Calculated properties

thermal ALD of TiSi2 on Si-terminated C49-TiSi2(021) (axes a < c < b) from TiF4, then Si3H8, doses: 10 Pa for 2 s then 100 Pa for 10 s, with 5 s purges / a mean-field microkinetic model on r2SCAN+rVV10//rev-vdW-DF2 (worse than guessing on published processes) (remark: this model missed its lab check; some by-products' volatility is assumed; self-limited growth) / net Si growth per cycle at 300 °C: 7.5 atoms/nm² / net Ti growth per cycle at 300 °C: 3.8 atoms/nm²
GeSe2 with an amorphous structure, one CO molecule, at the transition state in the bottleneck of one simulation cell, centered 2.44 Å from the nearest atom of the unperturbed glass, shortest contact O···Se 2.87 Å / r2SCAN+rVV10 (remark: a learned potential made the glass; what the saddle joins is unconfirmed; the top is approximate, as no saddle converged) / net molecular charge (Bader): -0.09 e / bond length r of the molecule: 1.140 Å / displacement of the most displaced atom of the amorphous host: 0.50 Å / strain energy E_strain of the host glass: 0.30 eV
bare Ir(111), ordered monolayer of the thiol C11H24OS (R-SH → RS* + ½ H2, R = 11-hydroxyundecyl), 4.49 molecules per nm², 2 per cell / optB88-vdW on rev-vdW-DF2 geometries (remark: not checked against measurements; noisy by about 0.05 eV) / WF of the uncoated surface: 5.77 eV
Si–C bond cleavage by H3PO4 in the low-k organosilicate cluster model SiF3-CH3 in aqueous solution, 3 additional explicit water molecules, 1 M etchant, associative mechanism / r2SCAN-D4/SMD//B3LYP-D4 (remark: this method missed its lab check) / relative Gibbs energy of the intermediate adduct (25 °C, separated reactants taken as zero): 29.9 kJ mol⁻¹